Computed values

## K2In2GeSe6 (Cc)
r2SCAN+rVV10 results
magnetization M: 0.00 μB per atom